DFT results

Na₃Al₃B₄O₁₂ (space group I-43d)
functional: r2SCAN
ε_s: 4.8

LuOCl (space group P4/nmm)
functional: r2SCAN
ε_s: 17.8

TaVO5 (space group Cc)
functional: r2SCAN
ε_s: 71.0

ZnRb₂Te₂ (space group Pmmn)
functional: r2SCAN+rVV10
ε_s: 7.5

InLiS₂ (space group Pna2₁)
functional: r2SCAN
ε_s: 7.5

OsCaBaH₆ (space group F-43m)
functional: r2SCAN
ε_s: 13.7

wurtzite LiF
functional: r2SCAN
ε_s: 4.2
experiment: LiF (Fm-3m): static permittivity = 9 (298 K)

CaPdTe (space group F-43m)
functional: r2SCAN+rVV10
ε_s: 13.9

RbScS2 (space group R-3m)
functional: r2SCAN
ε_s: 13.1

Tl₂Te₂Se (space group Pnma)
functional: r2SCAN
ε_s: 37.4

Sr₂K₄As₂O (space group I4/mmm)
functional: r2SCAN+rVV10
ε_s: 15.4

CdLaTlSe₃ (space group R3m)
functional: r2SCAN
ε_s: 17.8

α-HfNI
functional: r2SCAN+D4
ε_s: 14.2

Al2O3 (space group Pbcn)
functional: r2SCAN
ε_s: 11.6
experiment: Al2O3 (corundum, R-3c): static permittivity = 9.8 (possibly at 500 C)

Sn₂KF₅ (space group P3)
functional: r2SCAN
ε_s: 23.9

KLiCa₂P₂O₈ (space group P-3)
functional: r2SCAN
ε_s: 9.5